First-principles data

orthorhombic SnSi$_{2}$C$_{3}$ (Imm2) by PET-OMAD-S (machine-learned potential) -> minimum optical phonon frequency ω$_{min}$ at the Γ point (imaginary modes negative) 83.68 cm⁻¹
rhombohedral Cs$_{2}$GeCl$_{3}$I$_{3}$ (R3m) by SevenNet-l3i5+D3(BJ) (machine-learned potential) -> minimum optical phonon frequency ω$_{min}$ at the Γ point (imaginary modes negative) 22.95 cm⁻¹